Calculated properties

wurtzite AlN in P63mc, Cl on N's site, charge -1, spin 1/2, about Cs symmetry, nucleus: Al with 3 N at 1.89 to 1.99 Å and 1 Cl at 2.31 Å, with the most spin
functional: DD-PBE0 on HSE06 geometries
remark: the isotropic part lacks core polarization
isotropic hyperfine parameter a for ²⁷Al: 69.1 MHz
axial hyperfine coupling constant b of ²⁷Al with A∥ = a + 2b: 11.2 MHz